Crystal; Symmetry; Case; Method; Remark; Result
Ba2Zn6In; P-3m1; -; r2SCAN+SOC; -; formation energy from the elements -0.2 eV atom⁻¹
Y2Se3; Fddd, No. 70; -; HISS; -; theoretical minimum direct energy gap 2.598 eV
MnAlSi; P4/nmm, No. 129; (001) surface plane, thickness t = 5.7 Å; hybrid DFT (HSE06); -; theoretical band-gap energy 0.0 eV
HgHfTiAg; Cmm2, No. 35; -; DFT (r2SCAN); -; "density of states within about 0.4 eV of the Fermi energy 0.519 states/eV per atom; G_Hill 43.12 GPa; Young's modulus E in the Hill approximation 114.7 GPa; Poisson's ratio (Hill) 0.330; vL (polycrystal) 3.832 km/s; transverse sound velocity vt of the polycrystalline aggregate 1.932 km/s"
K2TlVSe4; I-42m; (100) surface, 7.8 Å film; HSE12; -; ionisation energy 6.2 eV
Mg4SnTe4Se; Cm, No. 8; -; hybrid DFT (HSE06); -; mixing energy relative to Mg4SnTe5 and Mg4SnSe5 in the Imm2 structure -4.192 meV/atom
IrSnSe; P21/c, No. 14; (001) surface plane, thickness t = 8.9 Å; optB86b-vdW; doubtful: it includes the strain energy of another functional's geometry; γ_surf 1.2 J/m^2
La2FeIn8; P4/mmm, No. 123; Mn_Fe center, site fraction 1/4; SevenNet-l3i5 (machine-learned potential); not the ground state; substitution energy E_sub -0.3 eV
Fe; Fm-3m; (111) surface, 7.9 Å film; DFT-PBEsol; -; "mean NN distance 2.400 Å; film thickness measured between the outermost atomic centers 5.884 Å; minimum nearest-neighbour distance 2.394 Å"
Mg2Au4AgAl; R-3m, No. 166; (11-20) surface plane, thickness t = 11.4 Å; hybrid DFT (HSE06); -; theoretical band-gap energy 0.0 eV
Hf4AuZnC2; P-6m2, No. 187; B_C center, site fraction 1/8; DFT-PBEsol; -; density of states within about 0.4 eV of the Fermi energy 0.627 states/eV per atom
CsK2Au2; Cmc21, No. 36; -; HSE12s; -; theoretical band-gap energy 0.0 eV
HfZr5TiN7; Cm, No. 8; B_N center (site 6 of 7), site fraction 1/21; DFT (r2SCAN); -; substitution energy E_sub 2.2 eV
Ni9Hf7Ti2; Cm, No. 8; -; DFT (r2SCAN); -; "mean bond length at the Ti site for 7-fold coordination 2.662 Å; mean bond length at the Hf site for 7-fold coordination 2.696 Å"
Sr2InSn; P21/m; Hf substituting for Sr (next to 4 In and 3 Sn), 1 in 16; DFT-PBEsol; -; substitution energy E_sub 1.9 eV
Mo2SeTe3; Cm, No. 8; freestanding sheet, thickness of 3 layers; rSCAN; doubtful; conduction band minimum below the vacuum level 4.6 eV